Calculated properties

* the reaction SiCl(CH3)3* → Si(CH3)3* + Cl* on Ir(111): r2SCAN+rVV10//rev-vdW-DF2 (remark: the same calculation in rev-vdW-DF2 missed its lab check) forward activation barrier from the adsorbed reactant 0.85 eV, apparent activation energy relative to the gas-phase reactant 0.03 eV
* the reaction Mo(NH)(CO)* → MoN(CO)* + H* on Mo/N-terminated β-Mo2N(001): RPBE//rev-vdW-DF2 forward activation barrier from the adsorbed reactant 1.32 eV
* CH3CH* → CH3* + CH* on Cu(111): r2SCAN+rVV10//rev-vdW-DF2 (remark: the same calculation in rev-vdW-DF2 missed its lab check) forward activation barrier from the adsorbed reactant 1.32 eV
* H elimination from cyclo[CH2CH2CHCHCH]* to give CpH* and H* over Si-terminated TaSi2(10-12): optB88-vdW//rev-vdW-DF2 (remark: the same calculation in rev-vdW-DF2 missed its lab check) forward activation barrier from the adsorbed reactant 1.00 eV
* CH2C(O)O* → CHC(O)O* + H* on Rh(111): optB88-vdW//rev-vdW-DF2 (remark: the same calculation in rev-vdW-DF2 missed its lab check) forward activation barrier from the adsorbed reactant 0.88 eV
* bond-breaking step CHCO* → CHC* + O* on oxygen-precovered ruthenium (0001), 11.8 O nm⁻², surface cell area 1.02 nm²: rev-vdW-DF2 (remark: this method missed its lab check on clean surfaces' barriers; an adsorbed state may be short-lived) forward activation barrier from the adsorbed reactant 2.47 eV
* I-elimination step cyclo[C(CH2CH3)(SiI2)CHCHCHCH]* → cyclo[C(CH2CH3)(SiI)CHCHCHCH]* + I* on a NiSi(111) slab with Ni/Si termination: RPBE//rev-vdW-DF2 (remark: the top lies below the separated reactants or products) forward activation barrier from the adsorbed reactant -0.02 eV
* the reaction Al(hfac)I2* → Al(hfac)I* + I* on Al-terminated θ-CuAl2(001), hfac: hexafluoroacetylacetonate: r2SCAN+rVV10//rev-vdW-DF2 (remark: the same calculation in rev-vdW-DF2 missed its lab check; an adsorbate has partly split; an earlier saddle may be higher; the top lies below the separated reactants or products) forward activation barrier from the adsorbed reactant -0.09 eV
* CH3C(C)(CH3)NH2* → CH3C(C)(CH2)NH2* + H* on Co(0001): optB88-vdW//rev-vdW-DF2 (remark: the same calculation in rev-vdW-DF2 missed its lab check; the barrier may be too low, as DFT didn't follow the whole path) forward activation barrier from the adsorbed reactant 1.29 eV
* the reaction CH3Cl* → CH3* + Cl* on Al/Ir-terminated IrAl(110): optB88-vdW//rev-vdW-DF2 (remark: the same calculation in rev-vdW-DF2 missed its lab check) forward activation barrier from the adsorbed reactant 0.87 eV, apparent activation energy relative to the gas-phase reactant 0.44 eV
* AlHCl* → AlCl* + H* on Ni(111): rev-vdW-DF2 (remark: this method missed its lab check; the saddle is mainly another motion than the bond's breaking) forward activation barrier from the adsorbed reactant 0.23 eV
* MoO2(CH3)I* → MoO2I* + CH3* on Mo(321): r2SCAN+rVV10//rev-vdW-DF2 (remark: the same calculation in rev-vdW-DF2 missed its lab check; only an estimate, as no saddle converged) forward activation barrier from the adsorbed reactant 0.59 eV
* the reaction SiIN(C(CH3)(NCH3))(CH3)* → Me-amd* + SiI* on Si-terminated IrSi(011) (axes b < a < c), Me-amd: N,N'-dimethylacetamidinate: rev-vdW-DF2 (remark: this method missed its lab check) forward activation barrier from the adsorbed reactant 0.71 eV
* fragmentation of adsorbed SiHN(CH3)2 into N(CH3)2 and SiH adspecies on Si-terminated NbSi2(10-12): optB88-vdW//rev-vdW-DF2 (remark: the same calculation in rev-vdW-DF2 missed its lab check; the barrier may be too low, as DFT didn't follow the whole path) forward activation barrier from the adsorbed reactant 0.28 eV
* loss of one O atom from adsorbed WOF3 to the surface, forming WF3* and O*, on Si-terminated WSi2(112) in the tetragonal phase: optB88-vdW//rev-vdW-DF2 (remark: the same calculation in rev-vdW-DF2 missed its lab check; a much lower path may exist) forward activation barrier from the adsorbed reactant 1.36 eV
* formation of Ni(CH2CHCH)* and H* from Ni(CH2CHCH2)* on the Al/Ni-terminated NiAl(110) slab with Al preadsorbed at an areal density of 12.8 nm⁻², surface cell area 0.94 nm²: r2SCAN+rVV10//rev-vdW-DF2 (remark: the same calculation in rev-vdW-DF2 missed its lab check on clean surfaces' barriers; the barrier may be too high, as the path starts above the reactants' lowest state; the surface itself rearranges; the barrier may be too low, as DFT didn't follow the whole path) forward activation barrier from the adsorbed reactant 1.88 eV, Ea,rev (from separately adsorbed products) 1.26 eV